DFT results

With r2SCAN meta-GGA, we obtain for the TiGe2 (131) surface in Cmcm a specific surface energy of 1.11 J m⁻². Calculations on K2SnP2 in Ibam with QSGW yield a calculated VBM–CBM gap of 2.96 eV. Calculations on the Ta2SrBa3O9 (10-12) surface in P63/mmc with r2SCAN meta-GGA yield a specific surface energy of 0.96 J m⁻². Calculations on the ZnNa2SiS4 (301) surface in I-4 with r2SCAN meta-GGA yield a specific surface energy of 0.45 J m⁻². With r2SCAN meta-GGA, we obtain for Fe3Mn3Ge2 in P-6m2 a ρ of 7.62 g/cm³, an energy relative to competing phases of 96 meV atom⁻¹, an atomisation energy per atom of 3.96 eV/atom and a DOS at the Fermi level of 0.57 per eV per atom. With r2SCAN meta-GGA, we obtain for Pd8Se in I4/mmm (remark: with most of the surface rearranged) an elongation of the Wulff shape of 1.01, a surface energy weighted by Wulff facet area fractions of 1.16 J m⁻², a formation energy of a 5-nanometer particle of 0.115 eV/atom, an ECS sphericity of 0.96 and a contribution of {001} to the surface area of the equilibrium crystal shape (ECS) of 0.3 %. With DD-RSH-CAM with spin-orbit coupling, we obtain for Sr2MgTeO6 in C2/m a calculated VBM–CBM gap of 6.39 eV. With r2SCAN meta-GGA, we obtain for the (210) surface of B2 TiRu in Pm-3m a workfunction of 3.93 eV. Calculations on the YGeSi (010) surface in Cmcm with r2SCAN meta-GGA yield a specific surface energy of 1.14 J m⁻². Calculations on GaTaCo2 in Fm-3m (non-spin-polarized) with r2SCAN meta-GGA yield a calculated VBM–CBM gap of 0.00 eV. With evGW0, we obtain for NbSeBr3 in P2/c a calculated VBM–CBM gap of 2.11 eV. With DD-RSH-CAM with spin-orbit coupling, we obtain for HfZnO3 in R-3c a calculated VBM–CBM gap of 6.39 eV.